Formula	Symmetry	Method	Lattice thermal conductivity at room temperature, averaged over x, y and z [W/(m K)]	Average lattice thermal conductivity of the isotopically pure crystal at room temperature [W/(m K)]
PdRb2Se2	Immm	PET-OMAD-S (machine-learned potential)	1.608	1.623